Simulation summary

Crystal & Symmetry & Method & Volume [Å³/atom] \\
\hline
GaFe₁₂Si₃ & R3̄m & DFT (r2SCAN) & 11.4 \\
Ga₄RhNi₃ & R3 & DFT (r2SCAN) & 12.8 \\